{"formula": "Y2MgSnO6", "sg": "R3", "xc": "r2SCAN", "remark": "signs depend on the cell's orientation", "r13 (ionic) [pm/V]": 1.67, "r22 (ionic) [pm/V]": 0.83, "r11 (ionic) [pm/V]": -0.36, "r33 (ionic) [pm/V]": -0.32, "r51 (ionic) [pm/V]": -0.02, "r41 (ionic) [pm/V]": -0.18}
{"formula": "Ca4LuO(BO3)3", "sg": "Cm", "xc": "r2SCAN", "powder SHG coefficient [pm/V]": 1.42, "maximum second-order NLO coefficient d for co-polarized fundamental and SH waves [pm/V]": 2.12, "Miller coefficient [pm/V]": 0.167}
{"formula": "NaCdSb", "sg": "Pnma", "xc": "r²SCAN+rVV10", "mean phonon frequency ⟨ω⟩ for Na atoms [cm^-1]": 125, "mean phonon frequency ⟨ω⟩ for Cd atoms [cm^-1]": 88, "mean phonon frequency ⟨ω⟩ for Sb atoms [cm^-1]": 101}
{"formula": "AgZnInF6", "sg": "P-31c", "case": "T = 300 K", "xc": "r2SCAN", "cubic force at classical thermal amplitudes (% of harmonic)": 24, "Γ_4ph as a percentage of Γ_total for heat-carrying phonons": 18, "coherence contribution to lattice thermal conductivity in percent": 27}